First-principles data

Crystal  Symmetry  Case  Theory  Remark  Result
Ir2Sn3 (010)  C2/c  thickness t = 12.0 Å  PBEsol  -  work function φ 4.29 eV
AuMgY2  -  (110)-cut slab, ~8 Å thick, outermost Au replaced by Cu  r2SCAN  -  work function φ 3.57 eV
ordered In0.875Al0.125  Fm-3m  Tl_In (next to 12 In), site fraction 1/28  OFR2  doubtful  density of states within about 0.4 eV of the Fermi energy 0.579 states/eV per atom
NpO5Se  P21/m  -  sX-LDA  -  net magnetization 0.14 μB per atom
Al4AsGa4P7  P1  neutral Al_Ga (site 2 of 4), 32-atom host supercell  N12  -  computed largest eigenvalue gap in the neighborhood of the Fermi level 1.653 eV; computed energy gap between occupied and unoccupied states 1.653 eV
CoNiZn2 (110)  Fm-3m  thickness t = 4.0 Å  vdW-DF2  -  density of states within about 0.2 eV of the Fermi energy 1.108 states/eV per atom; spin polarization P close to the Fermi level -66.40 %; largest local spin magnetic moment μ_spin 1.054 μB
BaCuGe3  I4mm  (100) surface, 6.8 Å film  PBEsol+SOC  -  work function φ 3.72 eV
AlHfNiPd  P-6m2  neutral Al_Pd, 32-atom host supercell  r2SCAN  -  density of states within about 0.4 eV of the Fermi energy 0.450 states/eV per atom
ordered Hf0.8Ti0.2S2  P-3m1  Sb_Ti, site fraction 1/4  HSE06+D3(BJ)  -  computed largest eigenvalue gap in the neighborhood of the Fermi level 0.351 eV; computed energy gap between occupied and unoccupied states 0.000 eV
ordered AlP0.5As0.5 (11-20)  R-3m  thickness t = 9.0 Å  r2SCAN  -  work function φ 4.74 eV
Mo2S3Se  R3m  neutral S-on-Se antisite (site 1 of 2), 36-atom cell, from the pure elements  PET-MAD-S 1.6 (machine-learned potential)  doubtful: it includes the strain energy of another functional's geometry  E_form -0.51 eV
FeRhTaZn (110)  F-43m  thickness t = 10.6 Å  rMS-RPBEl  -  density of states within about 0.2 eV of the Fermi energy 0.525 states/eV per atom; spin polarization P close to the Fermi level -6.11 %; largest local spin magnetic moment μ_spin 2.361 μB
FeCoPt2  Cm  (010) surface, 6.7 Å film  r2SCAN  -  work function φ 4.51 eV
ordered Sr0.5Ca0.5O2 (010)  C2/m  thickness t = 4.7 Å  r2SCAN  -  ionization potential (IP) 3.90 eV
Mo2ReS5Te  Cm  -  HSE06+D3(BJ)  -  density of states within about 0.4 eV of the Fermi energy 0.229 states/eV per atom
AgGaMg2SSe3  Cm  -  r2SCAN  -  computed E_gap 2.14 eV
N2Ti4Zn  Cmcm  neutral O_i, relative to the pure elements, supercell of 42 atoms  PBEsol  -  E_form -3.06 eV
S7Sn3TeZr  P3m1  -  r²SCAN+rVV10  -  density of states within about 0.4 eV of the Fermi energy 0.178 states/eV per atom
At2Cs2ORb2 (100)  I4/mmm  thickness t = 8.5 Å  r2SCAN  -  ionization potential (IP) 2.68 eV
Ba2Ga3Sn  Pmm2  neutral V_Ba (next to 10 Ga and 2 Sn), relative to the pure elements, supercell of 24 atoms  r²SCAN+SOC  -  E_form 3.06 eV
BaCaZn (010)  C2/m  thickness t = 8.8 Å  r2SCAN  -  density of states within about 0.2 eV of the Fermi energy 1.029 states/eV per atom
CMo2Si2Sr  P4/mmm  -  LDA  -  density of states within about 0.4 eV of the Fermi energy 0.490 states/eV per atom
IrO4Sc (001)  P21/c  thickness t = 10.6 Å  HISS+SOC  doubtful  computed E_gap 1.09 eV
CeSi2  I41/amd  Ge substituting for Si, 1 in 20  r2SCAN  -  ΔE_sub 0.16 eV
LiPSr  P63/mmc  -  HSE06  -  computed largest eigenvalue gap in the neighborhood of the Fermi level 2.076 eV; computed energy gap between occupied and unoccupied states 2.076 eV
AsSi5Y8  I-4  neutral As_Si (site 1 of 2), relative to the pure elements, supercell of 28 atoms  r2SCAN  -  E_form -1.49 eV
FeBi2F8  C2/m  -  HSE06  -  net magnetization 0.36 μB per atom
NiSi4Ti2Zr  Pm  -  r²SCAN+rVV10  -  density of states within about 0.4 eV of the Fermi energy 0.541 states/eV per atom
stannite-type CdCu2GeTe4  -  Zn_Cu, site fraction 1/8  HSE06  doubtful: it includes the strain energy of another functional's geometry  ΔE_sub 0.20 eV
Cs2Pt3Te4 (110)  Fmmm  thickness t = 9.0 Å  r2SCAN  -  mean nearest-neighbour distance 2.868 Å; film thickness (nucleus to nucleus) 7.524 Å; shortest interatomic contact 2.504 Å
Bi2CaSn2  Cmcm  -  SG4  doubtful  density of states within about 0.2 eV of the Fermi energy 0.403 states/eV per atom
Al3Ti2  -  (100)-cut slab, ~8 Å thick ({110} of the parent cubic lattice), outermost Al replaced by Mg  LDA  -  density of states within about 0.2 eV of the Fermi energy 0.959 states/eV per atom